| formula | space group | functional | result |
|---|---|---|---|
| Ti2Pd4Au3 | C2/m | r2SCAN | optical dielectric constant (real part, 633 nm) 7.9; imaginary part of the dielectric constant at a wavelength of 633 nm 26 |
| K3HPo | Pm-3m | r²SCAN+rVV10 | average K Bader charge 0.76 e; average H Bader charge -0.77 e; average Po Bader charge -1.52 e |